Simulation summary

At the r2SCAN+rVV10 level, a surface Hf atom (bonded to 6 O, and to F of the adsorbate; 1.2 Å below the adsorbate-free surface's top heavy atom) beside reacted NF3 (split into N (on O) and 3 × F (on Hf)) on clean m-HfO2(001) (coverage 0.95 per nm²) (remark: the surface is metastable, as it has a lower form; other products may be lower) shows a d_min(Hf–O) of 1.93 angstrom, a longest Hf–O bond length of 2.48 angstrom and a hafnium–fluorine bond distance to the adsorbate of 2.16 angstrom.